Calculated properties

| Crystal | Space group | Functional | R(450 nm) [%] | R(550 nm) [%] | R(633 nm) [%] | R(650 nm) [%] |
|---|---|---|---|---|---|---|
| La2Pt3GeSi4 | P-4m2 | r2SCAN meta-GGA | 47 | 50 | 53 | 53 |
| Ca2SnSb4 | P-4m2 | r2SCAN+rVV10 | 45 | 37 | 43 | 46 |